formula & space group & case & method & remark & E_form [eV] \\
\hline
InGaAl2N4 & Pm & neutral In-on-Ga antisite, 32-atom cell, from the pure elements & PET-OMat-S (machine-learned potential) & - & 1.61 \\
magnesium telluride (MgTe) & P6422, no. 181 & neutral V_Te, supercell size: 24 atoms, chemical potential limit: Mg-rich & LDA & doubtful: it includes the strain energy of another functional's geometry & 2.11 \\
GeSi4C4Sn & P3m1 & neutral Si vacancy (site 3 of 4), 30-atom cell, from the pure elements & PBEsol & - & 4.22 \\
AlGaMgSe4 & I-4, no. 82 & neutral Se_Mg, 35 atoms per supercell, pure elements as reference & PBEsol & - & 3.73 \\
cadmium diarsenide (CdAs2) & I4122, no. 98 & neutral V_Cd, supercell size: 24 atoms, chemical potential limit: Cd-rich & LDA & doubtful: it includes the strain energy of another functional's geometry & 2.07 \\
Al2Ga2InSb5 & Cm, no. 8 & neutral V_Sb (next to 1 Al and 3 In), 30 atoms per supercell, pure elements as reference & r2SCAN & doubtful: it includes the strain energy of another functional's geometry & 2.48 \\
niobium disulphide (NbS2) & - & neutral V_Nb in a sheet, supercell size: 36 atoms, chemical potential limit: S-rich & PBEsol & - & 3.23 \\
Al2SbAs & P-4m2, no. 115 & neutral V_Sb, 32 atoms per supercell, pure elements as reference & LAK & doubtful: it includes the strain energy of another functional's geometry & 3.60 \\